Computed values

[GGA-PBEsol] Ta substituting for Si at the Σ5 (310)[001] symmetric tilt grain boundary in fluorite CoSi2, 1.12 solute atoms per nm² (remark: not checked against measurements; a lower structure may exist): lowest segregation energy relative to the same kind of site in bulk CoSi2 (negative if bound) = -1.14 eV